Computed values

Calculations on the reaction O-Y(C5H5)2* + O3 → O-Y(C5H5)(C5H5O3)* (oxidant's insertion; following O-H* + YCp3 → O-Y(C5H5)2* + CpH; the grafted Y is bonded to one O and one OH of the surface) on SiO2(101) surface (α-cristobalite) bearing 4.9 OH/nm² as single silanols (1.63 nm² cell) with r2SCAN+rVV10 yield a zero-point correction to the activation barrier (from the adsorbed state) of 0.00 eV, a zero-point correction to the transition-state energy (relative to the separated reactants) of 0.06 eV, a zero-point correction to the adsorption energy before reaction of 0.06 eV and a zero-point correction to the reaction energy (from the separated reactants to the product) of 0.12 eV.